ordered Ta₀.₄Nb₀.₆N [C2/m] | PBEsol | DOS near E_F (about ±0.2 eV): 0.398 states/eV per atom
NiAl [C2/m], +2% biaxial strain in the (010) plane, other dimensions held | SCAN | DOS near E_F (about ±0.2 eV): 0.512 states/eV per atom
ordered In₀.₅Ga₀.₅P₀.₅Sb₀.₅ [Pm], ε_biax = -1.5% in the (001) plane | LDA | DOS near E_F (about ±0.2 eV): 0.070 states/eV per atom
Pd3PtGe2Si2 [Pm], +0.5% uniaxial strain along [100] | PBE | DOS near E_F (about ±0.2 eV): 0.277 states/eV per atom
TiIrO₃ [R3c] | PBEsol | DOS near E_F (about ±0.2 eV): 0.681 states/eV per atom | near-E_F spin polarization: 53.31 % | maximum site-projected spin moment: 0.562 μB
Cu₃Sn₂Sb₂ [Cm] | PBEsol | DOS near E_F (about ±0.2 eV): 0.376 states/eV per atom
NiAg₂Cu₄ [I4mm] | PBEsol | DOS near E_F (about ±0.2 eV): 0.360 states/eV per atom
LiLaGeP₂ [Pmmm] | PBE | DOS near E_F (about ±0.2 eV): 0.304 states/eV per atom
MnNiB₂P₂ [Pm], ε_biax = +2.4% in the (010) plane | LDA | DOS near E_F (about ±0.2 eV): 0.602 states/eV per atom | near-E_F spin polarization: -3.27 % | maximum site-projected spin moment: 1.195 μB
MoRu₂Ir₂Al₄ [P3m1] | rSCAN | DOS near E_F (about ±0.2 eV): 0.710 states/eV per atom
LuYOsAu [F4̄3m] | PBEsol+SOC | DOS near E_F (about ±0.2 eV): 0.514 states/eV per atom | average v_F: 6.047 10⁵ m/s
Ni₂GaSb [Pmn2₁], ε_biax = +2.4% in the (001) plane | PBE | DOS near E_F (about ±0.2 eV): 0.374 states/eV per atom | elastic strain energy: 5.872 meV per atom | ⟨σ_∥⟩ (tension positive): 2.368 GPa